DFT results

According to PBEsol+D3(BJ), Cd2Zn2S3Te (P3m1) (remark: doubtful: it includes the strain energy of another functional's geometry) has a ΔHf of -0.54 eV/atom. According to DFT (LDA), InNbSi2 (R3m) (remark: doubtful: it includes the strain energy of another functional's geometry) has a ΔHf of 0.08 eV/atom. According to MACE-MPA-0+D3(BJ) (machine-learned potential), trigonal Ba3O9SrTa2 (P-3m1, #164) has a ΔHf of -3.21 eV/atom. At the MACE-MPA-0 (machine-learned potential) level, monoclinic Ge5PbSi2Sn2 (C2, #5) shows a ΔHf of 0.11 eV/atom.